Simulation summary

ScSbSe$_3$ (P2$_1$/m), Se self-interstitial by r2SCAN+rVV10 with HSE06 band edges (remark: further charges may be stable) => (0/2-) thermodynamic transition level above the valence band edge 0.70 eV, (0/2-) thermodynamic transition level below the conduction band edge 0.43 eV
columbite-type Nb$_2$MgO$_6$, Mg-on-Nb antisite defect by hybrid DFT (HSE06) => (0/-) thermodynamic transition level above the valence band edge 1.66 eV, (0/-) thermodynamic transition level below the conduction band edge 3.65 eV, (-/2-) thermodynamic transition level above the valence band edge 1.83 eV, (-/2-) thermodynamic transition level below the conduction band edge 3.48 eV, (2-/3-) thermodynamic transition level above the valence band edge 2.69 eV, (2-/3-) thermodynamic transition level below the conduction band edge 2.62 eV
m-HfO$_2$, interstitial F atom adjacent to Ti on the Hf site by PBE0 (remark: Ti_Hf–F_i can rearrange into a lower defect) => (-/2-) thermodynamic transition level above the valence band edge 4.32 eV, (2-/3-) thermodynamic transition level above the valence band edge 5.83 eV
SrGa2Si2O8 (P21/c), interstitial H by hybrid DFT (HSE06) => (+/-) thermodynamic transition level above the valence band edge 4.53 eV, (+/-) thermodynamic transition level below the conduction band edge 1.44 eV
La$_5$O$_2$NS$_4$ (C2/m), S-site vacancy, 4i site at (0.34, 0, 0.76) by r2SCAN with HSE06 band edges (remark: further charges may be stable) => (2+/+) thermodynamic transition level above the valence band edge 1.39 eV, (2+/+) thermodynamic transition level below the conduction band edge 0.89 eV, (+/0) thermodynamic transition level above the valence band edge 2.19 eV, (+/0) thermodynamic transition level below the conduction band edge 0.08 eV
Ba3ZnON2 (P4/mmm), Zn vacancy by r2SCAN with HSE06 band edges => (4+/3+) thermodynamic transition level above the valence band edge 0.13 eV, (4+/3+) thermodynamic transition level below the conduction band edge 1.16 eV, (3+/2+) thermodynamic transition level above the valence band edge 0.47 eV, (3+/2+) thermodynamic transition level below the conduction band edge 0.82 eV
magnesium beryllium telluride (MgBe$_2$Te$_3$) (Cc), Mg-site vacancy by hybrid DFT (HSE06) (remark: further charges may be stable) => (-/2-) thermodynamic transition level above the valence band edge 1.03 eV, (-/2-) thermodynamic transition level below the conduction band edge 1.72 eV
Al4Sb3As (P-43m), interstitial H by hybrid DFT (HSE06) => (+/-) thermodynamic transition level above the valence band edge 0.71 eV, (+/-) thermodynamic transition level below the conduction band edge 0.73 eV
copper mercury indium sulfide (Cu$_2$HgIn$_2$S$_5$) (Cm), N on the S site, crystallographic site 2a located at 0.29, 0, 0.53 by r2SCAN with HSE06 band edges => (0/-) thermodynamic transition level above the valence band edge 0.03 eV, (0/-) thermodynamic transition level below the conduction band edge 0.72 eV
C$_{16}$H$_{13}$ClO$_2$S (P$\bar{1}$), F on the O site, 2i site at (0.31, 0.68, 0.3) by hybrid DFT (HSE06) => (+/0) thermodynamic transition level above the valence band edge 0.90 eV, (+/0) thermodynamic transition level below the conduction band edge 2.57 eV, (0/-) thermodynamic transition level above the valence band edge 1.65 eV, (0/-) thermodynamic transition level below the conduction band edge 1.83 eV
CaGe$_4$O$_9$ (C2), F on the O site, multiplicity 4, Wyckoff letter c, fractional position 0.22, 0.67, 0.4 by hybrid DFT (HSE06) => (+/-) thermodynamic transition level above the valence band edge 3.93 eV, (+/-) thermodynamic transition level below the conduction band edge 1.24 eV
olivine-type Mg$_2$SiS$_4$, P on the Si site by r2SCAN with HSE06 band edges => (+/-) thermodynamic transition level above the valence band edge 2.60 eV, (+/-) thermodynamic transition level below the conduction band edge 1.43 eV, (-/3-) thermodynamic transition level above the valence band edge 3.70 eV, (-/3-) thermodynamic transition level below the conduction band edge 0.32 eV
AlCdSbTe (R3m), Sb-site vacancy by DD-RSH-CAM (remark: further charges may be stable) => (2-/3-) thermodynamic transition level above the valence band edge 1.74 eV, (2-/3-) thermodynamic transition level below the conduction band edge 0.23 eV
Mg$_2$Si$_2$As$_3$P (C2), O on the As site, crystallographic site 2a located at 0, 0.7, 0 by hybrid DFT (HSE06) => (+/0) thermodynamic transition level above the valence band edge 1.02 eV, (+/0) thermodynamic transition level below the conduction band edge 0.82 eV, (0/-) thermodynamic transition level above the valence band edge 1.04 eV, (0/-) thermodynamic transition level below the conduction band edge 0.79 eV
strontium yttrium oxide (SrY$_2$O$_4$) (Fd$\bar{3}$m), interstitial H atom by r2SCAN with HSE06 band edges => (+/-) thermodynamic transition level above the valence band edge 3.67 eV, (+/-) thermodynamic transition level below the conduction band edge 1.61 eV
SmBO3 (P-1), N on O's site, site 2i at 0.38 0.83 0.8 by hybrid DFT (HSE06) (remark: 4f levels left out) => (+/0) thermodynamic transition level above the valence band edge 0.88 eV, (+/0) thermodynamic transition level below the conduction band edge 6.08 eV, (0/-) thermodynamic transition level above the valence band edge 2.35 eV, (0/-) thermodynamic transition level below the conduction band edge 4.62 eV
TaI$_2$Cl$_3$ (P$\bar{1}$), interstitial H atom by DD-RSH-CAM => (+/0) thermodynamic transition level above the valence band edge 2.01 eV, (+/0) thermodynamic transition level below the conduction band edge 1.32 eV, (0/-) thermodynamic transition level above the valence band edge 2.85 eV, (0/-) thermodynamic transition level below the conduction band edge 0.49 eV
YPS (Pnma), F on the S site, multiplicity 4, Wyckoff letter c, fractional position 0.01, 0.25, 0.32 by hybrid DFT (HSE06) => (+/0) thermodynamic transition level above the valence band edge 0.89 eV, (+/0) thermodynamic transition level below the conduction band edge 0.01 eV
α-SnSe (Pnma), interstitial Sn by hybrid DFT (HSE06) (remark: further charges may be stable) => (2+/0) thermodynamic transition level above the valence band edge 0.80 eV, (2+/0) thermodynamic transition level below the conduction band edge 0.24 eV
ZnTi(BO3)2 (P21/c), Zn vacancy by hybrid DFT (HSE06) => (2+/+) thermodynamic transition level above the valence band edge 0.77 eV, (2+/+) thermodynamic transition level below the conduction band edge 3.61 eV
AgInS2 (Pna21), Tb on Ag's site by r2SCAN with HSE06 band edges (remark: further charges may be stable; 4f levels left out) => (2+/+) thermodynamic transition level above the valence band edge 1.51 eV, (2+/+) thermodynamic transition level below the conduction band edge 0.10 eV, (+/0) thermodynamic transition level above the valence band edge 1.58 eV, (+/0) thermodynamic transition level below the conduction band edge 0.02 eV
Al$_2$Si$_2$O$_7$ (C2/c), Al-site vacancy by r2SCAN with HSE06 band edges => (2-/3-) thermodynamic transition level above the valence band edge 3.56 eV, (2-/3-) thermodynamic transition level below the conduction band edge 3.63 eV
sulvanite Cu3NbS4 (P-43m), S vacancy by r2SCAN with HSE06 band edges => (+/0) thermodynamic transition level above the valence band edge 1.27 eV, (+/0) thermodynamic transition level below the conduction band edge 1.36 eV, (0/-) thermodynamic transition level above the valence band edge 2.33 eV, (0/-) thermodynamic transition level below the conduction band edge 0.29 eV
PdGeS$_3$ (C2/m), S-on-Ge antisite defect by DD-RSH-CAM (remark: further charges may be stable) => (+/0) thermodynamic transition level above the valence band edge 1.28 eV, (+/0) thermodynamic transition level below the conduction band edge 1.45 eV
AgAl3As2Se2 (P-4m2), C on As's site by hybrid DFT (HSE06) => (0/-) thermodynamic transition level above the valence band edge 0.14 eV, (0/-) thermodynamic transition level below the conduction band edge 1.92 eV
Ag$_2$PSe$_3$ (P2$_1$2$_1$2$_1$), Cl on the Se site, crystallographic site 4a located at 0.24, 0.2, 0.79 by r2SCAN with HSE06 band edges (remark: further charges may be stable) => (+/-) thermodynamic transition level above the valence band edge 0.72 eV, (+/-) thermodynamic transition level below the conduction band edge 1.15 eV
KBOF2 (P21/c), F on O's site, site 4e at 0.2 0.14 0.3 by hybrid DFT (HSE06) => (+/-) thermodynamic transition level above the valence band edge 5.84 eV, (+/-) thermodynamic transition level below the conduction band edge 2.27 eV
CsNO2 (P3121), interstitial H by hybrid DFT (HSE06) => (+/0) thermodynamic transition level above the valence band edge 2.24 eV, (+/0) thermodynamic transition level below the conduction band edge 2.05 eV, (0/-) thermodynamic transition level above the valence band edge 3.73 eV, (0/-) thermodynamic transition level below the conduction band edge 0.57 eV
bixbyite In$_2$O$_3$ (Ia$\bar{3}$), N on the O site by hybrid DFT (HSE06) => (3+/2+) thermodynamic transition level above the valence band edge 1.16 eV, (3+/2+) thermodynamic transition level below the conduction band edge 1.44 eV, (0/-) thermodynamic transition level above the valence band edge 1.93 eV, (0/-) thermodynamic transition level below the conduction band edge 0.66 eV
lithium phosphide (Li$_3$P$_7$) (P2$_1$2$_1$2$_1$), Si on the P site, crystallographic site 4a located at 0.03, 0.94, 0.57 by DD-RSH-CAM (remark: further charges may be stable) => (0/-) thermodynamic transition level above the valence band edge 0.57 eV, (0/-) thermodynamic transition level below the conduction band edge 2.31 eV
Ta2PdS6 (C2/m), Ta on Pd's site by r2SCAN+rVV10 with HSE06 band edges => (+/0) thermodynamic transition level above the valence band edge 0.29 eV, (+/0) thermodynamic transition level below the conduction band edge 0.02 eV
AcScF6 (R-3), interstitial H by hybrid DFT (HSE06) => (+/-) thermodynamic transition level above the valence band edge 6.37 eV, (+/-) thermodynamic transition level below the conduction band edge 2.67 eV